Computed values

- Mo2O3 in R-3c, +1.5% uniaxial strain along [11-20], other dimensions held: PET-MAD-S 1.6 (machine-learned potential) lowest Γ-point phonon frequency excluding acoustic modes (imaginary reported as negative) 194.5 cm⁻¹